Simulation summary

## Y2Al [I4/mcm, #140]
PBEsol results
energy of formation: -0.22 eV per atom

## Ca4ScGa5O13 [I-4, #82]
PBEsol results
energy of formation: -2.47 eV per atom

## La3YIn2Se3S3 [Cm, #8]
BEEF-vdW results
energy of formation: -1.59 eV per atom

## InAl2NP2 [P3m1, #156]
rSCAN results
energy of formation: -0.60 eV per atom

## RbNaAg4Au2S4 [C2/m, #12]
r2SCAN results
energy of formation: -0.45 eV per atom

## Zr2HfC2N [P-3m1, #164]
HSE06 results
remark: doubtful: it includes the strain energy of another functional's geometry
energy of formation: -1.36 eV per atom

## Cd3Hg2ZnS6 [P3m1, #156]
r2SCAN results
energy of formation: -0.63 eV per atom

## TaTiGe2Si2 [Amm2]
PET-MAD-S 1.6 (machine-learned potential) results
energy of formation: -0.24 eV per atom

## V3GaN [Cmcm, #63]
PET-OMat-S (machine-learned potential) results
energy of formation: -0.71 eV per atom

## Fe3GaAl2 [P4/mmm]
HSE06 results
remark: doubtful: it relaxed to a cell whose proportions differ from the given one's by over 8%
energy of formation: -0.11 eV per atom

## W2Nb2Si3Ge [Pm, #6]
PBEsol results
energy of formation: -0.22 eV per atom

## Ca4PCl5 [C2/m]
r2SCAN results
energy of formation: -2.44 eV per atom

## Cu3Ga2 [C2/m, #12]
WC results
remark: doubtful: it includes the strain energy of another functional's geometry
energy of formation: -0.07 eV per atom

## Ag2Al2SeS3 [C2, #5]
PET-OMAD-S (machine-learned potential) results
energy of formation: -0.71 eV per atom

## PdBaAs [P-6m2]
LDA results
energy of formation: -0.94 eV per atom

## YHfZr2 [Cmmm, #65]
OFR2 results
remark: doubtful: it includes the strain energy of another functional's geometry
energy of formation: 0.15 eV per atom

## ZnSnO3 [R32]
PBEsol results
energy of formation: -1.58 eV per atom

## KNaCdTe2 [I-4m2, #119]
LDA results
remark: doubtful: it includes the strain energy of another functional's geometry
energy of formation: -0.72 eV per atom

## Hf4PdGa [I422]
revTPSS results
energy of formation: -0.44 eV per atom

## Ir2CdGa [P4/mmm]
mBEEF results
energy of formation: -0.10 eV per atom

## V6IrGe [Pm-3, #200]
SCAN results
energy of formation: -0.54 eV per atom

## Ba2AuSb [R-3m, #166]
r2SCAN results
energy of formation: -1.12 eV per atom

## Cu4AlSn [F-43m, #216]
HSE06 results
remark: doubtful: it includes the strain energy of another functional's geometry
energy of formation: -0.04 eV per atom

## ZnZr [P4/nmm, #129]
r2SCAN results
energy of formation: -0.19 eV per atom

## Zr2RuVN4 [P3m1, #156]
r2SCAN results
energy of formation: -0.88 eV per atom

## PdPtTe10 [P-1, #2]
BEEF-vdW results
energy of formation: -0.10 eV per atom

## K2Na3H5 [C2/m, #12]
PBEsol results
energy of formation: -0.20 eV per atom

## YAgCuIn [F-43m, #216]
PBEsol results
energy of formation: -0.36 eV per atom

## Sc4Zr2In2ON [I4/mmm, #139]
r²SCAN+rVV10 results
energy of formation: -1.39 eV per atom

## Mg4ZnS5 [R3m, #160]
vdW-DF2 results
energy of formation: -1.61 eV per atom

## IrSi2 [Cmce]
rVV10 results
energy of formation: -0.37 eV per atom

## Ca2OTe [P4/nmm, #129]
SCAN results
remark: doubtful: it includes the strain energy of another functional's geometry
energy of formation: -2.54 eV per atom